Task: estimate the PBEsol result for Ga$_{7}$N$_{2}$P$_{5}$ (I-4m2) ([001] axis strained uniaxially by +1.5%).
Answer: strain-induced change in total energy 1.227 meV per atom and uniaxial stress (tension positive) 1.569 GPa